DFT results

[r²SCAN] orthorhombic GdRhTe (space group No. 62): formation energy per atom = -1.1 eV atom⁻¹
[r²SCAN] monoclinic TmIrO₄ (space group No. 13): incompressibility = 161 GPa
[r2SCAN+rVV10] rhombohedral NaRhSe₂(0001) surface (space group No. 166): IP = 2.3 eV
[r²SCAN] orthorhombic Sc₃CoGe₂(201) surface (space group No. 62): specific surface energy = 1.4 J/m2
[r²SCAN] monoclinic BiNb₃O₉(021) surface (space group No. 11): specific surface energy = 0.8 J/m2
[r2SCAN+rVV10] cubic MnGa₄ (space group No. 229): total magnetic moment per atom = 0.0 μB/atom
[r²SCAN] hexagonal LaHSiO₃ (space group No. 190): theoretical minimum direct energy gap = 4.73 eV
[r²SCAN] hexagonal SrLaPt₂P₂ (space group No. 187): weighted surface energy of the Wulff shape = 0.96 J/m2, particle flatness (Wulff model) = 1.08, elongation of the equilibrium crystal shape = 1, sphericity (Wulff construction) = 0.91, E_form (5 nm NP) = -1.235 eV atom⁻¹